Computed values

## TiNb₃C₂N₂ (R3m), O_C (next to 3 Nb and 3 Ti), 1 in 8
HSE12s results
DOS within ~0.4 eV of EF: 0.253 states/eV per atom